* alpha-V2Zn2O7 in #15: DFT (r2SCAN) computed band gap 2.80 eV
* MoWO4 in #65, -1.5% uniaxial strain along [001]: hybrid DFT (HSE06) computed band gap 0.00 eV
* Al2LiNaO4 in #166, 1 + 1 superlattice: DFT (PBEsol) computed band gap 5.40 eV
* Pt2MnHf in #139: HSE12s computed band gap 0.00 eV
* Cu2PtTi in #123: LAK computed band gap 0.00 eV
* IrHf3Zr2 in #166: rSCAN computed band gap 0.00 eV
* L12 Pd3Cr, -1% uniaxial strain along [001]: DFT (r2SCAN) computed band gap 0.00 eV
* Fe4Nb in #139: rVV10 computed band gap 0.00 eV
* Ru2YGeSi in #107: PBEsol+DMFT computed band gap 0.00 eV
* TiHfSe2Te2 in #156, +1% biaxial strain in the (0001) plane: optB88-vdW computed band gap 0.00 eV
* AlPTe3Se in #1: optB88-vdW (remark: doubtful: the gap is so narrow that the bands may be crossed or inverted) computed band gap 0.11 eV
* GeSi2 in I-4m2: PBE0 computed band gap 1.71 eV